Simulation summary

gaseous Cr(mmp)3, mmp: 1-methoxy-2-methyl-2-propoxo; ωB97M(2)//PBE0-D3(BJ); energy of the broken-symmetry doublet relative to the quartet: 77.4 kJ/mol